Simulation summary

Q: What does HSE06 give for the (010) surface of Tb3GaO6 (space group Cmc21) (ending in 2 O over O, from the bulk band edges) (remark: 4f levels left out)?
A: The electron affinity is 2.41 eV.

Q: What does r²SCAN+rVV10 give for the (100) facet of Sr2MnSb2 (space group Pnma) (outermost layer half a layer of Sb, subsurface 2 Sb and Mn, from the bulk band edges)?
A: The electron affinity is 3.89 eV.

Q: What does r2SCAN give for the (110) facet of elpasolite-type (NH4)2NaInF6 (outermost layer 2 F, subsurface 2 H, from the bulk band edges)?
A: The electron affinity is 2.72 eV.

Q: What does HSE06 give for the (100) facet of Ta2NbO7F (space group Cmmm) (outermost layer 2 O, subsurface Ta2NbO3F, from the bulk band edges)?
A: The electron affinity is 5.14 eV.

Q: What does HSE06 give for the (110) facet of ZnCoPdO4 (space group Imma) (outermost layer CoPdO4, subsurface Zn, from the bulk band edges)?
A: The electron affinity is 5.13 eV.

Q: What does HSE06 give for the (110) facet of monoclinic MgWO4 (outermost layer 2 O, subsurface MgW, from the bulk band edges)?
A: The electron affinity is 3.57 eV.

Task: estimate the r2SCAN result for the (103) facet of AgCuAl2S4 (space group I-42m) (outermost layer half a layer of Ag, subsurface S, from the bulk band edges).
Answer: electron affinity 3.58 eV

Task: estimate the r2SCAN result for the (10-11) facet of Gd3ScO6 (space group R-3) (outermost layer half a layer of Gd, subsurface O, from the bulk band edges).
Answer: electron affinity 0.64 eV

Q: What does HSE06 give for the (110) facet of galaxite (MnAl2O4) (outermost layer half a layer of Al, subsurface O, from the bulk band edges)?
A: The electron affinity is 1.76 eV.

Q: What does r2SCAN give for the (10-10) facet of langasite-type La3Ga5SnO14 (outermost layer Ga, subsurface O, from the bulk band edges)?
A: The electron affinity is 3.87 eV.

Q: What does r2SCAN give for the (101) facet of ordered CuIn0.5Al0.5Se2 (space group I-4) (outermost layer Se, subsurface Al, from the bulk band edges)?
A: The electron affinity is 4.61 eV.

Task: estimate the HSE06 result for the (01-18) surface of CdGaSbS (space group R3m) (ending in half a plane of CdS over GaSb, from the bulk band edges).
Answer: electron affinity 4.13 eV

Q: What does r²SCAN+rVV10 give for the (100) surface of β-PtI2 (space group P21/c) (ending in I over Pt, I and I, from the bulk band edges)?
A: The electron affinity is 4.39 eV.

Task: estimate the r2SCAN result for the (100) facet of pekovite (SrSi2B2O8) (outermost layer O (out of 3 O), subsurface 2 B, 2 O (out of 3 O), 2 O, Sr, 2 O, 2 Si, O, O, 2 Si, 2 O, Sr, 2 O and 3 O, from the bulk band edges).
Answer: electron affinity 0.79 eV

Task: estimate the r2SCAN result for the (001) facet of Ba2Ag2CoO2Se2 (space group I4/mmm) (outermost layer half a layer of Se, subsurface Ba, from the bulk band edges).
Answer: electron affinity 3.55 eV

Task: estimate the HSE06 result for the (001) facet of AgMnSnS4 (space group Imma) (outermost layer Ag, subsurface 2 S, from the bulk band edges).
Answer: electron affinity 5.28 eV

Task: estimate the HSE06 result for the (001) surface of SrYCuSe2S (space group Cmcm) (ending in half a plane of SrCuS over Se, from the bulk band edges).
Answer: electron affinity 3.25 eV

Task: estimate the r2SCAN result for the (110) surface of BeP2O6 (space group C2221) (ending in O over O, P, O and BePO, from the bulk band edges).
Answer: electron affinity 4.07 eV

Task: estimate the HSE06 result for the (100) facet of AgFe(SeO3)2 (space group Pna21) (outermost layer O, subsurface O, Se, O and Ag, from the bulk band edges).
Answer: electron affinity 6.77 eV

Task: estimate the HSE06 result for the (110) surface of AgCu2AsS4 (space group I-42m) (ending in AgAsS2 over S, from the bulk band edges).
Answer: electron affinity 5.05 eV

Q: What does r2SCAN give for the (411) facet of Sr2DyCu2GaO7 (space group Ima2) (outermost layer O, subsurface O (out of Cu2O5) and Sr, from the bulk band edges) (remark: 4f levels left out)?
A: The electron affinity is 4.06 eV.

Q: What does HSE06 give for the (001) facet of Cu2AuPS4 (space group I-42m) (outermost layer half a layer of Cu, subsurface 2 S, from the bulk band edges)?
A: The electron affinity is 3.35 eV.

Task: estimate the HSE06 result for the (101) surface of Mn3Nb(PO4)4 (space group P1) (ending in 2 O over O, from the bulk band edges).
Answer: electron affinity 6.01 eV

Task: estimate the HSE06 result for the (100) facet of BaCaSi (space group Pnma) (outermost layer Ba, subsurface Ca, from the bulk band edges).
Answer: electron affinity 1.45 eV